DFT results

With r²SCAN+rVV10, we obtain for In on W's site in 2H-WSe2 (space group P63/mmc) (remark: this charge state isn't settled) an In–Se nearest-neighbour bond length for charge -1 of 2.65 Å and an off-center distance of the In dopant, charge state -1 of 0.07 Å.